First-principles data

Ba3As4O [No. 14] / r2SCAN+rVV10 shifted to the HSE06 gap / refractive index at 589 nm (nearly perpendicular to the ab plane): 3.14 / refractive index at 589 nm (along b): 3.21 / refractive index at 589 nm (at 3° from a): 4.00
YPt9In2 [P4/mmm] / r2SCAN meta-GGA / colour CIELAB (L*): 83 / colour CIELAB (a*): -2 / colour CIELAB (b*): -1 / colour CIELAB (C*): 2
LiPbSeI [No. 160] / r2SCAN shifted to the HSE06 gap+SOC / refractive index at 589 nm (across c): 3.23 / refractive index at 589 nm (along c): 3.16
Sr5In2Sn [No. 140] / r2SCAN meta-GGA / electrons per atom (filled shells, Sn 5p): 4.3 / band centre from the Fermi level (filled shells, Sn 5p): -1.23 eV